First-principles data

crystal & symmetry & case & method & remark & IP [eV] \\
\hline
rutile-type CaBr2 & P42/mnm & (001) surface, 6.6 Å film & HSE06 hybrid DFT & - & 6.94 \\
1T-HfSe$_{2}$ & - & atomically thin sheet, 3L & HSE06@PBE & - & 5.87 \\
Sn$_{5}$S$_{2}$Se$_{3}$ & R$\bar{3}$m & (11$\bar{2}$0) surface plane, film 6.3 angstroms in thickness & DFT (PBE) & - & 4.49 \\
Ge$_{2}$TeSe & Pmc2$_{1}$ & atomically thin sheet, 2L & PBE0@PBE & doubtful: the cells may differ in a second way, such as a distortion that only some of them made, so their differences needn't come from the stated change & 4.66 \\
PtS$_{2}$ & P$\bar{3}$m1 & atomically thin sheet, 4L & DFT (PBEsol) & - & 5.11 \\
ZnCdSSe & P3m1 & (11$\bar{2}$0) surface plane, film 6.2 angstroms in thickness & DFT (PBE) & - & 5.98 \\
Mo$_{2}$W$_{2}$Se$_{6}$TeS & - & atomically thin sheet & DFT (PBE) & doubtful & 5.20 \\
beta-Si$_{3}$N$_{4}$ & P6$_{3}$/m & (0001) surface plane, film 5.8 angstroms in thickness & RPBE & - & 5.98 \\
GeBi$_{2}$Te$_{4}$ & R$\bar{3}$m & atomically thin sheet, 2L & optB88-vdW & - & 5.18 \\
HfSn3Se8 & - & sheet & DFT (PBEsol) & - & 5.99 \\
ZnCdS$_{2}$ & P3m1 & (11$\bar{2}$0) surface plane, film 3.9 angstroms in thickness & DFT (PBE) & - & 6.31 \\
CuPt-ordered InGaSb2 & R3m & (11-20) surface, 4.5 Å film & HSEsol & - & 5.31 \\
Al$_{2}$O$_{3}$ & R$\bar{3}$ & (11$\bar{2}$0) surface plane, film 7.2 angstroms in thickness & DFT (PBEsol) & - & 7.29 \\
SnBiSbTe4 & R3m & sheet, 2 layers & rev-vdW-DF2 & doubtful & 5.03 \\
BN & - & atomically thin sheet & DFT (PBE) & - & 5.78 \\
Si$_{2}$N$_{2}$O & Cmc2$_{1}$ & (010) surface plane, film 11.0 angstroms in thickness & PBE+D3(BJ) & - & 6.57 \\